Calculated properties

r2SCAN gives Fe2P-type Pt2Ge a volume per atom of 15.5 Å^3/atom.

HSE06 predicts that Al1 Co1 Hf1 Ru1 (space group Imm2, #44) has a volume per atom of 14.2 Å^3/atom.

r2SCAN predicts that Be1 S1 Te3 Zn3 (space group R3m, #160) has a volume per atom of 24.4 Å^3/atom.

HSE06 gives Al1 Ga1 In8 P6 Sb4 (space group C2, #5) a volume per atom of 28.0 Å^3/atom.